Crystal	Case	Method	Remark	Result
Si(100)-(2×1) with one H on each dimer atom and adsorbed PCl3	intact molecule, surface coverage 0.85 nm^-2	r2SCAN+rVV10	at best metastable, as a reacted form is lower in r2SCAN+rVV10	adsorption-induced deformation energy of the surface 0.01 eV; distortion energy of the adsorbate, E_dist,ads 0.00 eV; adsorbate-slab interaction energy, excluding deformation energies -0.33 eV; dispersion component of the adsorption energy from the nonlocal correlation functional -0.24 eV; ΔZPVE upon adsorption 0.01 eV; highest normal-mode wavenumber of the adsorbate in the harmonic approximation 495 cm-1
atomic O adsorbed on Cu(100), with half a layer of Cl in fourfold hollows (c(2×2))	adsorbate surface density 0.99 × 10¹⁸ m⁻²	r2SCAN+rVV10	-	adsorption-induced deformation energy of the surface 0.60 eV; adsorbate-slab interaction energy, excluding deformation energies -4.50 eV; dispersion component of the adsorption energy from the nonlocal correlation functional -0.14 eV; ΔZPVE upon adsorption 0.08 eV; highest normal-mode wavenumber of the adsorbate in the harmonic approximation 526 cm-1